Crystal, Space group, Case, Theory, Remark, Result
orthorhombic Hf₀.₅Zr₀.₅O₂(100) film on an amorphous SiO₂ substrate, -, Zr atom (bonded to 6 O at 1.98 to 2.25 Å; 2.5 Å from the defect's centre; 6.5 Å into the orthorhombic Hf0.5Zr0.5O2 from the other interface) at an O vacancy (charge +2; 4.5 Å into the orthorhombic Hf0.5Zr0.5O2 from the interface) in a stack, r²SCAN ΔSCF on HSE06 geometries, atoms' shifts narrowly missed their lab check; one small model of the interface; the alloy is an ordered stand-in; includes a wider rearrangement of the stack, Zr 3d core-level binding-energy shift relative to the mean line inside the defect-free orthorhombic Hf₀.₅Zr₀.₅O₂ 0.23 eV
ZrO₂ on Al₂O₃ (both amorphous), -, Zr atom (bonded to 6 O at 2.07 to 2.29 Å; 2.1 Å from the defect's centre; 4.8 Å into the amorphous ZrO2 from the other interface) at an O vacancy (charge 0; 5.5 Å into the amorphous ZrO2 from the interface) in a stack, r²SCAN ΔSCF on HSE06 geometries, atoms' shifts narrowly missed their lab check; one small model of the interface, XPS binding-energy shift of Zr 3d from the same atom's defect-free value -1.10 eV
ordered Hf₀.₅Zr₀.₅O₂, Pc, "vacancy–Ta complex (Va_O–Ta_Hf), polar orthorhombic phase, Hf and Zr in alternate (001) planes, charge -3, on the O site with 2 Zr at 2.04 to 2.16 Å and 1 Hf at 2.13 Å, atom: Zr with 6 O at 2.20 to 2.48 Å and 1 Ta at 2.79 Å, 1.8 Å from the defect", HSE06 ΔSCF on r²SCAN geometries, "such values missed their lab check, which had only other elements; less sure, as charge may have moved towards the hole", ΔE_B(Zr 3d) relative to the perfect crystal -3.03 eV
zircon-type ZrSiO₄, -, "Y substitutional on Zr, charge -1, atom: Zr with 8 O at 2.10 to 2.34 Å, 3.6 Å from the defect", HSE06 ΔSCF on r²SCAN geometries, "such values missed their lab check, which had only other elements", ΔE_B(Zr 3d) relative to the perfect crystal -0.31 eV
alpha-alumina, -, "Zr–C complex (Zr_Al–C_O), charge -1, atom: Zr with 1 C at 1.96 Å and 5 O at 2.00 to 2.23 Å, part of the defect", PBEsol ΔSCF on r²SCAN geometries, "such values missed their lab check, which had only other elements", Zr 3d BE shift referenced to the zirconium-on-aluminum defect with charge +1 -3.12 eV
monoclinic ZrO2, P21/c, "C on O's site next to N on O's site, charge +3, on the O site with 3 Zr at 2.05 to 2.16 Å, atom: Zr with 5 O at 2.02 to 2.12 Å, 1 N at 2.37 Å and 1 C at 2.49 Å, 2.4 Å from the defect", HSE06 ΔSCF on r²SCAN geometries, "such values missed their lab check, which had only other elements", ΔE_B(Zr 3d) relative to the perfect crystal 0.85 eV